DFT results

Formula, Space group, Case, Functional, Result
AlWCN, P3m1, "(11-20) surface, 6.2 Å film", GGA-PBE, mean nearest-neighbor separation 1.924 angstrom; separation of the film's two opposite outermost atomic planes 4.929 angstrom; separation of the closest pair of atoms 1.835 angstrom
rocksalt CdO, -, "(110)-oriented surface, 8.5-Å-thick slab", GGA-PBE, mean nearest-neighbor separation 2.316 angstrom; separation of the film's two opposite outermost atomic planes 6.589 angstrom; separation of the closest pair of atoms 2.285 angstrom
ordered Mg₀.₅Cd₀.₅S₀.₅Se₀.₅, R3m, "(11-20)-oriented surface, 8.3-Å-thick slab", GGA-PBEsol, mean nearest-neighbor separation 2.453 angstrom; separation of the film's two opposite outermost atomic planes 6.738 angstrom; separation of the closest pair of atoms 2.380 angstrom
Ga₂NAs, C2/m, "(110)-oriented surface, 3.4-Å-thick slab", GGA-PBEsol, mean nearest-neighbor separation 1.870 angstrom; separation of the film's two opposite outermost atomic planes 2.363 angstrom; separation of the closest pair of atoms 1.857 angstrom
ordered LiCl₀.₅I₀.₅, R-3m, "(11-20)-oriented surface, 4.0-Å-thick slab", GGA-PBE, mean nearest-neighbor separation 2.415 angstrom; separation of the film's two opposite outermost atomic planes 2.892 angstrom; separation of the closest pair of atoms 2.323 angstrom
HfNbCN, R3m, "(11-20)-oriented surface, 8.0-Å-thick slab", GGA-PBE, mean nearest-neighbor separation 2.125 angstrom; separation of the film's two opposite outermost atomic planes 6.392 angstrom; separation of the closest pair of atoms 2.061 angstrom
Li2GaAlO4, C2/m, "(010) surface, 4.3 Å film", GGA-PBE, mean nearest-neighbor separation 1.877 angstrom; separation of the film's two opposite outermost atomic planes 2.963 angstrom; separation of the closest pair of atoms 1.748 angstrom
ordered MoS₁.₅Te₀.₅, P2₁/m, "two-dimensional crystal, 1 layer thick", PBE+D3(BJ), mean nearest-neighbor separation 2.451 angstrom; thickness excluding van der Waals radii 3.506 angstrom; cell parameter a 3.236 angstrom; b-axis lattice constant 5.566 angstrom
In₃TeSeS, Cm, "two-dimensional crystal, 1 layer thick", PBE+D3(BJ), mean nearest-neighbor separation 2.636 angstrom; thickness excluding van der Waals radii 5.872 angstrom; cell parameter a 4.079 angstrom; b-axis lattice constant 21.05 angstrom
alpha-ZrSi, Pnma, "(010) surface, 7.6 Å film", GGA-PBE, mean nearest-neighbor separation 2.558 angstrom; separation of the film's two opposite outermost atomic planes 5.817 angstrom; separation of the closest pair of atoms 2.410 angstrom
TiAu2, I4/mmm, "(001) surface, 8.5 Å film", GGA-PBEsol, mean nearest-neighbor separation 2.773 angstrom; separation of the film's two opposite outermost atomic planes 7.017 angstrom; separation of the closest pair of atoms 2.765 angstrom
chalcopyrite InGaP2, I-42d, "(110) surface, 4.0 Å film", GGA-PBEsol, mean nearest-neighbor separation 2.344 angstrom; separation of the film's two opposite outermost atomic planes 2.684 angstrom; separation of the closest pair of atoms 2.287 angstrom
lithium silver chloride (LiAgCl₂), R3m, "(11-20)-oriented surface, 6.0-Å-thick slab", GGA-PBEsol, mean nearest-neighbor separation 2.358 angstrom; separation of the film's two opposite outermost atomic planes 4.520 angstrom; separation of the closest pair of atoms 2.290 angstrom
ordered Ta₀.₅Nb₀.₅C, P4/mmm, "(110)-oriented surface, 8.9-Å-thick slab", GGA-PBEsol, mean nearest-neighbor separation 2.128 angstrom; separation of the film's two opposite outermost atomic planes 6.760 angstrom; separation of the closest pair of atoms 2.041 angstrom
indium gallium sulfide (InGaS₃), R32, "(10-10)-oriented surface, 5.6-Å-thick slab", GGA-PBE, mean nearest-neighbor separation 2.314 angstrom; separation of the film's two opposite outermost atomic planes 6.602 angstrom; separation of the closest pair of atoms 2.152 angstrom
Si₃C, R3m, "(11-20)-oriented surface, 3.4-Å-thick slab", GGA-PBE, mean nearest-neighbor separation 1.915 angstrom; separation of the film's two opposite outermost atomic planes 2.737 angstrom; separation of the closest pair of atoms 1.772 angstrom
Ca-Mg compound CaMg₂, -, "(10-10)-oriented film, approximately 11 Å thick, with Ba on the outermost Ca sites", GGA-PBEsol, mean nearest-neighbor separation 3.213 angstrom; thickness excluding van der Waals radii 9.824 angstrom; first-neighbor distance from a substitutional site to the film's host atoms 3.584 angstrom
MnNiAl, P63/mmc, "(11-20) surface, 6.2 Å film", GGA-PBE, mean nearest-neighbor separation 2.444 angstrom; separation of the film's two opposite outermost atomic planes 4.380 angstrom; separation of the closest pair of atoms 2.326 angstrom
hafnium oxide (HfO₂), P2₁2₁2, "(010)-oriented surface, 10.3-Å-thick slab", GGA-PBEsol, mean nearest-neighbor separation 2.000 angstrom; separation of the film's two opposite outermost atomic planes 9.797 angstrom; separation of the closest pair of atoms 1.913 angstrom
indium antimonide (InSb), -, "(100)-oriented film, approximately 12 Å thick, with P on the outermost Sb sites", rVV10, mean nearest-neighbor separation 2.883 angstrom; thickness excluding van der Waals radii 9.106 angstrom; first-neighbor distance from a substitutional site to the film's host atoms 2.768 angstrom
Mo₃S₅Se, Cm, "two-dimensional crystal, 1 layer thick", PBE+D3(BJ), mean nearest-neighbor separation 2.414 angstrom; thickness excluding van der Waals radii 3.315 angstrom; cell parameter a 3.174 angstrom; b-axis lattice constant 16.48 angstrom
titanium tantalum silicide (TiTaSi₄), F222, "(110)-oriented surface, 4.2-Å-thick slab", GGA-PBE, mean nearest-neighbor separation 2.514 angstrom; separation of the film's two opposite outermost atomic planes 2.342 angstrom; separation of the closest pair of atoms 2.482 angstrom
BiPO₄, Cmcm, "(001)-oriented surface, 7.2-Å-thick slab", GGA-PBEsol, mean nearest-neighbor separation 1.673 angstrom; separation of the film's two opposite outermost atomic planes 5.908 angstrom; separation of the closest pair of atoms 1.535 angstrom
ZrPtS₂Se₂, Pm, "two-dimensional crystal, 1 layer thick", r2SCAN+D3(BJ), mean nearest-neighbor separation 2.468 angstrom; thickness excluding van der Waals radii 3.206 angstrom; cell parameter a 3.660 angstrom; b-axis lattice constant 6.066 angstrom
rutile-type IrO₂, -, "(001)-oriented surface, 7.9-Å-thick slab", GGA-PBEsol, mean nearest-neighbor separation 1.925 angstrom; separation of the film's two opposite outermost atomic planes 6.342 angstrom; separation of the closest pair of atoms 1.891 angstrom
NbS₂Cl₂, C2/m, "two-dimensional crystal, 2 ML", PBE+D3(BJ), mean nearest-neighbor separation 2.328 angstrom; thickness excluding van der Waals radii 10.28 angstrom; average spacing between adjacent layers 6.218 angstrom
TaAs, I41md, "(110) surface, 7.3 Å film", r²SCAN, mean nearest-neighbor separation 2.545 angstrom; separation of the film's two opposite outermost atomic planes 6.503 angstrom; separation of the closest pair of atoms 2.467 angstrom
B1 HfC, -, "(110)-oriented surface, 4.9-Å-thick slab", DFT-LDA, mean nearest-neighbor separation 2.232 angstrom; separation of the film's two opposite outermost atomic planes 3.122 angstrom; separation of the closest pair of atoms 2.215 angstrom
clinopyroxene MgGeO₃, -, "(001)-oriented surface, 10.3-Å-thick slab", GGA-PBE, mean nearest-neighbor separation 1.806 angstrom; separation of the film's two opposite outermost atomic planes 9.084 angstrom; separation of the closest pair of atoms 1.704 angstrom
magnesium zinc silicide (Mg₂ZnSi₂), P2/c, "(001)-oriented surface, 16.7-Å-thick slab", GGA-PBEsol, mean nearest-neighbor separation 2.557 angstrom; separation of the film's two opposite outermost atomic planes 15.79 angstrom; separation of the closest pair of atoms 2.393 angstrom
ordered In₀.₆Al₀.₄P₀.₆As₀.₄, R3m, "(11-20)-oriented surface, 4.1-Å-thick slab", GGA-PBEsol, mean nearest-neighbor separation 2.406 angstrom; separation of the film's two opposite outermost atomic planes 2.922 angstrom; separation of the closest pair of atoms 2.299 angstrom
LaY, P-6m2, "(11-20) surface, 7.1 Å film", DFT-LDA, mean nearest-neighbor separation 3.407 angstrom; separation of the film's two opposite outermost atomic planes 5.425 angstrom; separation of the closest pair of atoms 3.390 angstrom